AlMnSr2O6 (#225) was studied in r2SCAN+U, where its mean Bader charge (Sr) equals 1.62 e, its mean Bader charge (Mn) equals 2.03 e, its mean Bader charge (Al) equals 2.60 e and its mean Bader charge (O) equals -1.31 e.
Within r2SCAN meta-GGA, NiLa2Sr (#12) is found to have an electrons per atom (filled shells, La 5d) of 2.3, a band centre from the Fermi level (filled shells, La 5d) of -1.49 eV, an electrons per atom (filled shells, La 4f) of 0.1, a band centre from the Fermi level (filled shells, La 4f) of -1.67 eV, an electrons per atom (filled shells, Ni 3d) of 8.8 and a band centre from the Fermi level (filled shells, Ni 3d) of -2.40 eV.
Ga2Co5Ti (#139) was studied in r2SCAN meta-GGA, where its quadrupole coupling size (Ga) equals 14.8 MHz and its highest NQR line (Ga) equals 7.40 MHz.
Within r2SCAN meta-GGA, RuGd2Si2 (#12) is found to have a magnetic moment of 0.0 μB per atom.